Calculated properties

- LaLuV2O8 (I-4m2): HSE06 mass per unit volume 5.390 g/cm^3, mean distance to the closest neighbouring atom 1.811 Å, lattice parameter a 7.258 Å, lattice parameter c 6.360 Å, ⟨dNN⟩ (La site, 8-fold coordination) 2.466 Å